DFT results

Crystal  Symmetry  Case  Functional  Remark  Result
clean AlN(0001̄)-(2×2) with Al adatoms  -  reaction PH3(g) → PH2* + H* (dissociative adsorption; PH2 goes to the Al adatom and H to the N rest atom) at an adatom and the nearest rest atom (bare Al and bare N), 1.00 nm² cell  ωB97M-V//r2SCAN+rVV10  not checked against measurements  adsorption energy before reaction (negative if bound) -1.08 eV; reaction energy (from the separated reactants to the product) -3.08 eV
amorphous oxide of Ga and Zn in the atomic ratio 2:1  -  O atom (bonded to 2 Ga and 1 Zn; 2.95 Å from the defect) at an O vacancy (charge +2; the missing O was bonded to 3 Ga; nearest metals Ga at 2.3 Å, Ga at 2.4 Å, Ga at 2.7 Å, Zn at 2.9 Å and Ga at 3.1 Å)  LAK on r2SCAN geometries  such values missed their lab check; a learned potential made the glass; includes a lasting rearrangement of the glass  quadrupole coupling C_Q of ¹⁷O 5.03 MHz
low quartz (SiO₂)  -  phosphorus–phosphorus defect pair (P_Si–P_Si), net spin 0 μB at charge +2 and 1 μB at charge +1  r²SCAN  one charge is never the lowest (negative U); the pair isn't bound at some charges; one vibration describes it poorly; the carrier changes its orbital on the way; from an extrapolated curve; such barriers missed their lab check, and real ones can be far lower  classical capture barrier from the configuration-coordinate curves (electron capture at charge +2) 0.08 eV; Marcus capture barrier (electron capture at charge +2) 0.05 eV; Marcus capture barrier (hole capture at charge +1) 0.00 eV
reaction CO2* → CO* + O* on Ru/Si-terminated CsCl-type RuSi(110) precovered with 6.2 CO per nm²  -  0.97 nm² cell  harmonic transition-state theory on RPBE//rev-vdW-DF2  the reactant is unbound in this method, so this means little  log10 of the forward rate constant in s⁻¹ (200 °C) 1.1; log10 of the forward rate constant in s⁻¹ (300 °C) 2.8; log10 of the forward rate constant in s⁻¹ (400 °C) 4.0
GaN  -  beryllium–boron defect pair (Beᵢ–B_Ga), charge +1, spin 1/2, about Cs symmetry, nucleus: Ga with 4 N at 1.93 to 1.95 Å, 4.81 Å from the atom with the most spin, mean of 2 alike  HSE  this charge is never the stable one; the isotropic part lacks core polarization  isotropic ⁶⁹Ga hyperfine coupling a 46.7 MHz; axial ⁶⁹Ga hyperfine coupling b (A∥ = a + 2b) 2.18 MHz
dissociation of adsorbed CH₃CH(CH₃)OH into adsorbed CH₃CH(CH₃)O and H on Mo(110) with 2.3 preadsorbed Cp ligands per nm²  -  1.75 nm² cell  rev-vdW-DF2  this method missed its lab check on clean surfaces' barriers; any barrier to entering the layer is left out  energy of the transition state relative to the gas-phase reactant -0.58 eV
Zr on Ta's site in amorphous Ir45Ta55  -  mean over sites  r²SCAN  a learned potential made the glass  Bader charge of Zr 1.29 e; Bader volume of Zr 12.8 Å³; magnetic moment of Zr 0 μB; distance from Zr to its nearest atom 2.66 Å
bulk ZrF4  C2/c  etch reaction ZrF4(s) + 2 CH3COOH(g) → ZrF2(CH3COO)2(g) + 2 HF(g)  RPBE//r2SCAN+rVV10  only r2SCAN+rVV10 has a lab check's verdict  overall reaction energy per atom removed 1.07 eV